Calculated properties

compound & space group & case & functional & result & measured \\
\hline
AlAg intermetallic & P4/mmm & periodic 3/3 multilayer & DFT (PBE) & ρ$_{calc}$ 6.557 g/cm³; mean NN distance 2.836 angstrom; lattice constant a 2.871 angstrom; c 12.43 angstrom; average bond length from Al to its 12 closest atoms 2.874 angstrom; average bond length from Ag to its 12 closest atoms 2.909 angstrom & - \\
Zn4SeSTe2 & #156 & 2/2 superlattice & DFT (PBE) & ρ$_{calc}$ 5.113 g/cm³; mean NN distance 2.486 angstrom; lattice constant a 4.154 angstrom; c 27.28 angstrom; average bond length from Se to its 4 closest atoms 2.511 angstrom; average bond length from S to its 4 closest atoms 2.453 angstrom & - \\
Cs$_4$LiAgBi$_2$ intermetallic & Amm2 & periodic 2/2 multilayer & DFT (PBE) & ρ$_{calc}$ 4.765 g/cm³; mean NN distance 3.396 angstrom; lattice constant a 14.00 angstrom; b-axis lattice constant 11.95 angstrom; c 8.866 angstrom; average bond length from Ag to its 2 closest atoms 2.814 angstrom & - \\
CsCl-type CsBr & Pm$\bar{3}$m & - & DFT (PBEsol) & ρ$_{calc}$ 4.612 g/cm³; mean NN distance 3.678 angstrom; lattice constant a 4.247 angstrom; average bond length from Br to its 8 closest atoms 3.678 angstrom & density 4.456 g/cm³ (single crystal, 298 K), a = 4.286 Å (CsCl type, 298 K) \\
TaTiRu$_2$Rh$_2$Co$_2$ & Pmmm & periodic 1/1 multilayer & DFT (PBEsol) & ρ$_{calc}$ 11.91 g/cm³; mean NN distance 2.626 angstrom; lattice constant a 3.694 angstrom; b-axis lattice constant 3.780 angstrom; c 7.534 angstrom; average bond length from Ta to its 12 closest atoms 2.661 angstrom & - \\
Be$_2$Fe$_2$CoNiSi$_2$ & P$\bar{4}$m2 & periodic 2/2 multilayer & DFT (PBEsol) & ρ$_{calc}$ 6.658 g/cm³; mean NN distance 2.292 angstrom; lattice constant a 3.771 angstrom; c 10.65 angstrom; average bond length from Co to its 8 closest atoms 2.293 angstrom; average bond length from Ni to its 8 closest atoms 2.324 angstrom & - \\
B2 MgAu & Pm-3m & - & DFT (PBEsol) & ρ$_{calc}$ 10.66 g/cm³; mean NN distance 2.819 angstrom; lattice constant a 3.255 angstrom; average bond length from Au to its 8 closest atoms 2.819 angstrom & a = 3.266 Å (CsCl type (B2)) \\
SnPb intermetallic & P4/mmm & periodic 1/1 multilayer & DFT (PBE) & ρ$_{calc}$ 9.003 g/cm³; mean NN distance 3.480 angstrom; lattice constant a 3.480 angstrom; c 4.963 angstrom; average bond length from Pb to its 12 closest atoms 3.490 angstrom; average bond length from Sn to its 12 closest atoms 3.490 angstrom & - \\
Ca4AsPO & I4mm & 1 + 1 superlattice & DFT (PBEsol) & ρ$_{calc}$ 3.084 g/cm³; mean NN distance 2.533 angstrom; lattice constant a 4.481 angstrom; c 15.14 angstrom; average bond length from P to its 9 closest atoms 3.085 angstrom; average bond length from As to its 9 closest atoms 3.124 angstrom & - \\
BAlSbAs & Pc & periodic 2/2 multilayer & DFT (PBEsol) & ρ$_{calc}$ 4.769 g/cm³; mean NN distance 2.243 angstrom; lattice constant a 6.493 angstrom; b-axis lattice constant 7.649 angstrom; c 6.575 angstrom; cell angle beta (conventional cell) 90.06 deg & - \\
HfTiH$_4$ (hafnium titanium hydride) & P4/mmm & periodic 1/1 multilayer & DFT (PBEsol) & ρ$_{calc}$ 8.238 g/cm³; mean NN distance 1.943 angstrom; lattice constant a 3.312 angstrom; c 4.232 angstrom; average bond length from Ti to its 8 closest atoms 1.931 angstrom; average bond length from Hf to its 8 closest atoms 2.001 angstrom & - \\
Cu$_2$TaNbO$_6$ (copper tantalum niobium oxide) & R32 & periodic 2/2 multilayer & DFT-LDA & ρ$_{calc}$ 7.720 g/cm³; mean NN distance 1.944 angstrom; lattice constant a 5.114 angstrom; c 28.31 angstrom; average bond length from Nb to its 6 closest atoms 1.992 angstrom; average bond length from Ta to its 6 closest atoms 1.989 angstrom & - \\
HfZrTi$_2$Ge$_4$ (hafnium zirconium titanium germanide) & Pmm2 & periodic 1/1 multilayer & DFT (PBEsol) & ρ$_{calc}$ 7.988 g/cm³; mean NN distance 2.685 angstrom; lattice constant a 3.802 angstrom; b-axis lattice constant 7.584 angstrom; c 4.729 angstrom; average bond length from Zr to its 12 closest atoms 2.921 angstrom & - \\
TaTiCo4Al2 & P4/mmm & 2 + 2 superlattice & DFT (PBE) & ρ$_{calc}$ 8.503 g/cm³; mean NN distance 2.513 angstrom; lattice constant a 2.889 angstrom; c 24.27 angstrom; average bond length from Ti to its 8 closest atoms 2.497 angstrom; average bond length from Ta to its 8 closest atoms 2.671 angstrom & - \\
Ni$_2$Cu$_2$AlIn intermetallic & P3m1 & periodic 1/1 multilayer & DFT (PBEsol) & ρ$_{calc}$ 7.975 g/cm³; mean NN distance 2.497 angstrom; lattice constant a 2.774 angstrom; c 12.07 angstrom; average bond length from Al to its 12 closest atoms 2.642 angstrom; average bond length from In to its 12 closest atoms 2.747 angstrom & - \\
BaSrMn$_2$O$_6$ (barium strontium manganese oxide) & P$\bar{6}$m2 & periodic 1/1 multilayer & DFT (r2SCAN) & ρ$_{calc}$ 5.442 g/cm³; mean NN distance 2.081 angstrom; lattice constant a 5.589 angstrom; c 4.860 angstrom; average bond length from Ba to its 12 closest atoms 2.901 angstrom; average bond length from Sr to its 12 closest atoms 2.900 angstrom & - \\
FeW & Pm-3m & 1 + 1 superlattice & DFT (PBEsol) & ρ$_{calc}$ 15.09 g/cm³; mean NN distance 2.578 angstrom; lattice constant a 2.977 angstrom; average bond length from W to its 8 closest atoms 2.578 angstrom; average bond length from Fe to its 8 closest atoms 2.578 angstrom & - \\
CoCu intermetallic & P4/mmm & periodic 3/3 multilayer & DFT (PBE) & ρ$_{calc}$ 8.888 g/cm³; mean NN distance 2.489 angstrom; lattice constant a 2.511 angstrom; c 10.88 angstrom; average bond length from Cu to its 12 closest atoms 2.555 angstrom; average bond length from Co to its 12 closest atoms 2.504 angstrom & - \\
CoPd intermetallic & R$\bar{3}$m & periodic 1/1 multilayer & DFT (PBE) & ρ$_{calc}$ 10.27 g/cm³; mean NN distance 2.648 angstrom; lattice constant a 2.679 angstrom; c 12.90 angstrom; average bond length from Pd to its 12 closest atoms 2.664 angstrom; average bond length from Co to its 12 closest atoms 2.664 angstrom & - \\
CoIrNi2Cu4 & Pm & 1 + 1 superlattice & DFT (PBE) & ρ$_{calc}$ 10.77 g/cm³; mean NN distance 2.529 angstrom; lattice constant a 4.420 angstrom; b-axis lattice constant 2.582 angstrom; c 8.413 angstrom; cell angle beta (conventional cell) 90.03 deg & - \\
hcp Pd & - & - & DFT (PBE) & ρ$_{calc}$ 11.49 g/cm³; mean NN distance 2.766 angstrom; lattice constant a 2.766 angstrom; c 4.641 angstrom; average bond length from Pd to its 12 closest atoms 2.792 angstrom & Pd (cubic, Fm-3m): density 12.02 g/cm³ (293 K) \\
ZnCdC2O6 & R-3 & 1 + 1 superlattice & DFT (PBEsol) & ρ$_{calc}$ 4.781 g/cm³; mean NN distance 1.473 angstrom; lattice constant a 4.797 angstrom; c 15.57 angstrom; average bond length from Cd to its 6 closest atoms 2.303 angstrom; average bond length from Zn to its 6 closest atoms 2.097 angstrom & - \\
NbWS$_3$Te & P3m1 & periodic 2/2 multilayer & rev-vdW-DF2 & ρ$_{calc}$ 6.846 g/cm³; mean NN distance 2.504 angstrom; lattice constant a 3.321 angstrom; c 25.41 angstrom; average bond length from W to its 6 closest atoms 2.513 angstrom; average bond length from Nb to its 6 closest atoms 2.551 angstrom & - \\
TaZrNbN$_3$ (tantalum zirconium niobium nitride) & P3m1 & - & DFT (PBE) & ρ$_{calc}$ 10.06 g/cm³; mean NN distance 2.215 angstrom; lattice constant a 3.167 angstrom; c 7.733 angstrom; average bond length from Ta to its 6 closest atoms 2.198 angstrom & - \\